First-principles data

freestanding ZrO₂ membrane with (101) faces and 6 cation layers, derived from the tetragonal P42/nmc polymorph, indices referred to a 3.6 × 3.6 × 5.2 Å cell, clean surfaces, 2 Nd substituting for Zr and 1 O vacancy per 45 Å² surface cell, dopants in the second cation layer from the surface; LDA on r2SCAN+rVV10 geometries (remark: the same calculation in r2SCAN+rVV10 missed its lab check; the doped film is only metastable with the dopants in the middle; includes a rearrangement of a face with the dopants in the middle); Nd segregation energy relative to the central layer of the film, negative for favorable segregation: -0.407 eV per Nd